Simulation summary

## Al₄P₂AsSb [Pmm2, orthorhombic]
DFT-LDA results
remark: doubtful
hole mass (harmonic mean over directions): 0.359 m_e

## BaSrZr₂O₆ [Pmm2, orthorhombic]
PW91 results
remark: doubtful
hole mass (harmonic mean over directions): 1.378 m_e